{"formula": "gas-phase reaction WO2Br2 → WO2Br + Br", "xc": "a collision-limit estimate on CCSD(T)//PBE0-D3(BJ)", "remark": "not checked against measurements", "log10 of an upper bound on the high-pressure rate constant in s⁻¹ (200 °C)": -24.5, "log10 of an upper bound on the high-pressure rate constant in s⁻¹ (300 °C)": -17.2, "log10 of an upper bound on the high-pressure rate constant in s⁻¹ (400 °C)": -12.1}
{"formula": "monoclinic HfO2", "sg": "P21/c", "case": "Au on Hf's site, charge -1", "xc": "DFT (r2SCAN)", "remark": "such values missed their lab check", "initial-state O 1s binding-energy shift from the perfect crystal (one atom 3.0 Å from the defect's centre, the highest in value of 3 sorts there) [eV]": -0.08, "initial-state O 1s binding-energy shift from the perfect crystal (one atom 3.1 Å from the defect's centre) [eV]": -0.12}
{"formula": "the reaction Al(CH3)2(Cp)* → Al(CH3)(Cp)* + CH3* on Al/Rh-terminated RhAl(110)", "xc": "optB88-vdW//rev-vdW-DF2", "remark": "the same calculation in rev-vdW-DF2 missed its lab check", "activation barrier from the adsorbed reactant [eV]": 0.19, "energy of the transition state relative to the gas-phase reactant [eV]": -1.98}
{"formula": "SiH2CH3 adsorbed on Si-terminated MnP-type RhSi(011) (axes b < a < c)", "xc": "rev-vdW-DF2", "remark": "this method missed its lab check", "formation energy (against CH4(g), SiH4(g) and H2(g)) [eV]": -1.03}
{"formula": "SnF4(001) surface", "case": "reaction Sn(PMe3)* + PMe3(g) → Sn(PMe3)2* at a top Sn atom (originally bonded to 6 F), 1.65 nm² cell", "xc": "rev-vdW-DF2//r2SCAN+rVV10", "remark": "not checked against measurements; a state may be metastable", "reaction energy of the ligand's uptake [eV]": 0.18}
{"formula": "NiAs-type NiBi", "case": "averaged over orientations, single crystal with fully diffuse surfaces", "xc": "RPBE + a Boltzmann size-effect model", "remark": "not checked against measurements; its bulk resistivity comes from a calculation that missed its lab check", "square-wire resistivity at 295 K (5 nm wide) [μΩ cm]": 30.4, "square-wire resistivity at 295 K (10 nm wide) [μΩ cm]": 20.8, "square-wire resistivity at 295 K (20 nm wide) [μΩ cm]": 15.9, "square-wire resistivity at 295 K (50 nm wide) [μΩ cm]": 13.1}
{"formula": "amorphous In-Ga-Zn-O (In:Ga:Zn = 5:1:6)", "case": "Zn atom (bonded to 4 O at 1.89 to 1.99 Å) (the lower in coupling of 2 such), defect-free, quenched sample 3", "xc": "LAK on r2SCAN geometries", "remark": "such values missed their lab check; a learned potential made the glass", "quadrupole coupling C_Q of ⁶⁷Zn [MHz]": -18.6}
{"formula": "YSi", "sg": "#63", "case": "Y monovacancy (VY)", "xc": "PBEsol + transition-state theory with r2SCAN vibrations", "remark": "the same calculation in r2SCAN missed its lab check on diffusion in compounds", "log10 of the defect's own diffusion coefficient in cm²/s at 300 °C (along a)": -20.3}
{"formula": "perovskite LaInO3", "case": "stress-free, space group Pnma, pseudocubic axes a ≤ b ≤ c, single domain at 0 K and fixed strain", "xc": "r2SCAN+rVV10 with PBEsol's Born charges and ε∞", "lowest principal static permittivity": 22.2, "middle principal static permittivity": 24.0, "highest principal static permittivity": 27.2}
{"formula": "Si-Si bond breaking in Si(OSiH3)(SiH3)2-SiH3 (cluster model of Si with a native oxide overlayer, etchant: HF2⁻, solvent: water)", "case": "3 further explicit waters, etchant at 1 mol/L, direct path with no adduct", "xc": "ωB97M-V/SMD//B3LYP-D4", "remark": "this method missed its lab check", "electronic energy of the reactant complex relative to the separated reactants [kJ/mol]": -27.6, "electronic energy of the first transition state relative to the separated reactants (Si-F forms, Si-Si breaks and H transfer) [kJ/mol]": 30.1, "electronic energy of the intermediate relative to the separated reactants (with the bond broken and a new group on the center) [kJ/mol]": 14.4, "electronic energy of the second transition state relative to the separated reactants (2 H transfers) [kJ/mol]": 26.8, "electronic energy of the product complex relative to the separated reactants [kJ/mol]": -154.4}
{"formula": "Si27C18O45H54 model of porous organosilicate glass (SiCOH) with two methyls for every three silicon atoms", "case": "one Ar atom", "xc": "r2SCAN on r2SCAN+rVV10 geometries", "remark": "not checked against measurements; the glass is a bond-switching model", "solution energy at the lowest site (from the free gas, negative if bound, median over 5 cells) [eV]": -0.06}
{"formula": "gas-phase reaction e + Ru(O)H2 → Ru(O)H + H⁺ + 2e", "xc": "B2GP-PLYP-D3(BJ)//ωB97X-D3(BJ)", "remark": "not checked against measurements", "thermochemical threshold energy at 0 K [eV]": 16.30}
{"formula": "amorphous In-Ga-Zn-O (In:Ga:Zn = 5:1:3)", "case": "O atom (bonded to 2 In and 1 Ga; 1.57 Å from the defect) at interstitial H (charge -1; as a hydroxyl; nearest metals Zn at 2.5 Å, Zn at 2.6 Å, Zn at 2.6 Å, In at 2.9 Å and In at 2.9 Å)", "xc": "HSE06 on r2SCAN geometries", "remark": "such values missed their lab check; a learned potential made the glass; metals trap two of the electrons, and in HSE06 such forms are almost never as stable as charge +1; includes a lasting rearrangement of the glass; the sign means little, as η is near 1", "quadrupole coupling C_Q of ¹⁷O [MHz]": 3.63}
{"formula": "CCHCHCCO on Rh(211)", "xc": "r2SCAN+rVV10//rev-vdW-DF2", "remark": "the same calculation in rev-vdW-DF2 missed its lab check; the slab's lower magnetic state isn't used", "formation energy (against CH4(g), H2O(g) and H2(g)) [eV]": 5.84}
{"formula": "YSn2", "sg": "#63", "case": "r2SCAN structure, axes c < a < b", "xc": "PBEsol + Boltzmann transport with a constant relaxation time", "remark": "the same calculation in r2SCAN missed its lab check on Hall coefficients for a constant mean free path; the mean Hall coefficient's sign depends on the scattering that is assumed", "ordinary weak-field Hall coefficient at 295 K (negative if electron-like) (field along a) [×10⁻¹⁰ m³/C]": -0.936, "ordinary weak-field Hall coefficient at 295 K (negative if electron-like) (field along b) [×10⁻¹⁰ m³/C]": -1.14, "ordinary weak-field Hall coefficient at 295 K (negative if electron-like) (field along c) [×10⁻¹⁰ m³/C]": -1.32, "ordinary weak-field Hall coefficient at 295 K (negative if electron-like) (averaged over directions) [×10⁻¹⁰ m³/C]": -1.13}
{"formula": "bixbyite In2O3", "sg": "Ia-3", "case": "N on O's site next to a vacancy of O, charge +1, atom: In with 4 O at 2.08 to 2.24 Å and 1 N at 2.10 Å, 2.1 Å from the defect", "xc": "r2SCAN ΔSCF", "remark": "such values missed their lab check, which had only other elements", "core-level In 3d binding-energy shift (relative to the same site in the perfect crystal) [eV]": 0.33, "core-level In 3d binding-energy shift (relative to the mean over In's sites in the perfect crystal) [eV]": 0.34, "initial-state part of the In 3d shift (relative to the same site in the perfect crystal) [eV]": 0.52, "final-state (screening) part of the In 3d shift (relative to the same site in the perfect crystal) [eV]": -0.19}
{"formula": "CH3OH adsorbed on Co/Si-terminated CoSi(100)", "xc": "r2SCAN+rVV10//rev-vdW-DF2", "remark": "the same calculation in rev-vdW-DF2 missed its lab check; the slab's lower magnetic state isn't used", "adsorption energy (negative if bound) [eV]": -0.99, "formation energy (against CH4(g), H2O(g) and H2(g)) [eV]": 0.28}
{"formula": "gas-phase reaction MoF⁻ → Mo⁻ + F", "xc": "ωB97M-V//ωB97X-D3(BJ)", "remark": "not checked against measurements; a ground state's spin is unsure", "dissociation energy at 0 K [eV]": 5.12}
{"formula": "bare, unpassivated amorphous InGaZnO4", "case": "surface Ga atom (bonded to 4 O, and to F of the adsorbate; 2.2 Å below the adsorbate-free surface's top heavy atom) beside intact adsorbed SiF4, coverage 0.86 per nm²", "xc": "PBEsol ΔSCF on r2SCAN+rVV10 geometries", "remark": "its lab check passed, but had no case like this; one small patch, and a learned potential made the glass; its calibration, in a metal, may not carry over", "core-level Ga 2p3/2 binding energy (from the vacuum level of the adsorbate-free surface, calibrated to one measured line) [eV]": 1123.54}
{"formula": "isolated neutral H–Fe diatomic system", "case": "lowest electronic state found", "xc": "scalar-relativistic r2SCAN", "energy of the next electron configuration found above the lowest (0.05 Å apart) [eV]": 0.11, "energy of the next electron configuration found above the lowest (0.07 Å apart) [eV]": 0.19, "energy of the next electron configuration found above the lowest (0.1 Å apart) [eV]": 0.13, "energy of the next electron configuration found above the lowest (0.125 Å apart) [eV]": 0.14, "energy of the next electron configuration found above the lowest (0.15 Å apart) [eV]": 0.35, "energy of the next electron configuration found above the lowest (0.2 Å apart) [eV]": 0.55}
{"formula": "2H-WS2", "sg": "P63/mmc", "case": "Ga on W's site", "xc": "r2SCAN+rVV10", "Bader charge of the Ga atom (defect charge 0) [e]": 1.30, "Bader charge of the Ga atom (defect charge -2) [e]": 1.33}
{"formula": "Ru(CO)⁺ + C2H4 dissociation channel of isolated Ru(C2H4)(CO)⁺", "xc": "ωB97M-V//ωB97X-D3(BJ)", "remark": "not checked against measurements; unsure, as CCSD(T) disagrees", "dissociation energy at 0 K [eV]": 1.90}
{"formula": "Ru at the Σ5 (210)[001] symmetric tilt grain boundary in fcc Cu", "case": "one solute atom per 0.86 nm²", "xc": "DFT (r2SCAN)", "remark": "not checked against measurements", "free-surface segregation energy from a substitutional site in bulk Cu (negative if bound) (solute left where the cleavage finds it) [eV]": 0.79}
{"formula": "added gallium atom in amorphous silicon oxycarbide with 9% C and no H", "case": "charge +1, mean over cells", "xc": "DFT (r2SCAN)", "remark": "the glass is a bond-switching model", "Bader charge of Ga (at the transition state of migration) [e]": 0.88, "net spin moment (at the transition state of migration) [μB]": 0, "distance from Ga to its nearest atom (at the transition state of migration) [Å]": 2.45, "strain energy of the glass (at the transition state of migration) [eV]": 0.30}
{"formula": "c-Si", "case": "Au-F pair (Au_Si–F_i), charge 0, spin 1, about Cs symmetry, nucleus: Si with 3 Si at 2.33 to 2.34 Å and 1 Au at 2.43 Å, with the most spin, mean of 3 alike", "xc": "DD-PBE0 on HSE06 geometries", "remark": "the ground state is unsure; the isotropic part lacks core polarization", "isotropic ²⁹Si hyperfine coupling a [MHz]": -40.2, "axial ²⁹Si hyperfine coupling b (A∥ = a + 2b) [MHz]": -15.9}
{"formula": "gas-phase dissociative electron attachment e⁻ + AsMe2(SMe) → AsMe(SMe)⁻ + CH3", "xc": "CCSD(T)//ωB97X-D3(BJ)", "remark": "not checked against measurements", "thermochemical threshold energy at 0 K [eV]": 1.37}
{"formula": "gaseous CoClBr2", "case": "name: dibromochlorocobalt", "xc": "binary-encounter-Bethe (BEB) theory on Hartree-Fock orbitals with an ωB97M-V threshold", "remark": "not checked against measurements; Hartree-Fock's electronic state may differ from DFT's", "peak total electron-impact ionization cross section [Å²]": 12.8, "electron energy at the peak of the ionization cross section [eV]": 69}
{"formula": "pristine (-111) facet of m-ZrO2", "case": "surface O atom (bonded to 2 Zr, and to Si of the adsorbate; 0.1 Å above the adsorbate-free surface's top heavy atom) beside reacted SiHCl3 (split into Cl2HSi (on O and Zr) and Cl (on Zr)), coverage 0.75 per nm²", "xc": "r2SCAN on r2SCAN+rVV10 geometries", "remark": "other products may be lower", "Bader charge of O (ground state) [e]": -1.52, "Bader charge of O (with the core hole, counting its charge) [e]": -0.89}
{"formula": "Si2N2O", "sg": "#36", "case": "B-H pair (B_Si–H_i), charge -1, spin 1/2, about C1 symmetry, nucleus: N with 3 Si at 1.72 Å, 2.63 Å from the atom with the most spin", "xc": "hybrid DFT (HSE06)", "remark": "this charge is never the stable one", "isotropic ¹⁴N hyperfine coupling a [MHz]": 4.56, "axial ¹⁴N hyperfine coupling b (A∥ = a + 2b) [MHz]": 1.57, "quadrupole coupling eQVzz/h of ¹⁴N [MHz]": -2.27, "field-gradient asymmetry η": 0.07, "net spin on the atom (in its Voronoi cell) [electrons]": 0.025, "net s spin on the atom (in its PAW sphere) [electrons]": 0.002}
{"formula": "the aqueous conversion of [Cu(NH3)4(H2O)2]²⁺ (octahedral, doublet) to [Cu(NH3)4(H2O)]²⁺ (square pyramidal, doublet)", "case": "balanced by liquid water", "xc": "ωB97M-V/SMD//B3LYP-D4 with no outer waters", "remark": "not checked against measurements", "standard Gibbs energy change at 25 °C [kJ/mol]": -6.2}
{"formula": "gas-phase dissociative electron attachment e⁻ + WOCl4(OMe2) → WCl4(OMe2)⁻ + O", "xc": "r2SCAN-D4//ωB97X-D3(BJ)", "remark": "not checked against measurements", "thermochemical threshold energy at 0 K [eV]": 4.54}
{"formula": "β-Si3N4(0001) termination carrying 6.0 NH2 + 6.0 NH per nm²", "case": "Cl atom (in Cl4Mo; bonded to Mo; one of 4 alike) of the adsorbed product of the step N-H* + MoCl5 → N-MoCl4* + HCl, coverage 0.67 per nm²", "xc": "r2SCAN+rVV10", "remark": "the product may have lower forms", "bond length Cl-Mo [Å]": 2.35, "height above the adsorbate-free surface's top heavy atom [Å]": 2.2}